First-principles data

crystalline germanium (Fd-3m) doped to 1.4×10²¹ cm⁻³ with substitutional aluminum (3.12 atomic percent) (neutral dopants in a periodic supercell, lattice constants fixed at the undoped r2SCAN values, -43m site symmetry) was studied in DFT (r2SCAN) (remark: not checked against measurements), where its average bond length around Al equals 2.457 Å, its displacement Δr of Al relative to the host lattice site equals 0.00 Å and its average bond length of the replaced host atom before doping equals 2.458 Å.
SiGe (space group F-43m) doped with 8.7×10²⁰ cm⁻³ Al occupying 3.7% of the Ge sublattice (chemically ordered alloy, ordered neutral dopants, lattice constants fixed at pristine r2SCAN values, dopant site symmetry -43m) was studied in DFT (r2SCAN) (remark: not checked against measurements), where its average bond length around Al equals 2.413 Å, its displacement Δr of Al relative to the host lattice site equals 0.00 Å and its average bond length of the replaced host atom before doping equals 2.402 Å.
hexagonal ZnO (P63mc) with Al substituting for 6.25% of the Zn atoms (2.6×10²¹ cm⁻³) (neutral dopants in a periodic supercell, lattice constants fixed at the undoped r2SCAN values, 3m site symmetry) was studied in DFT (r2SCAN) (remark: not checked against measurements), where its average bond length around Al equals 1.798 Å, its minimum nearest-neighbor bond length d_min of Al equals 1.787 Å, its maximum nearest-neighbour distance of Al equals 1.802 Å, its displacement Δr of Al relative to the host lattice site equals 0.01 Å and its average bond length of the replaced host atom before doping equals 1.973 Å.